BeGa2Te4 [I-4], +2% biaxial strain in the (001) plane, other dimensions held | HLE17 | computed smallest direct gap: 1.499 eV
CdMoO6Te [P-421m], under uniaxial strain of +3% in the [110] direction | LDA | computed smallest direct gap: 3.154 eV [observed: unstrained CdMoO6Te (tetragonal, P-421m): band gap = 3.59 eV]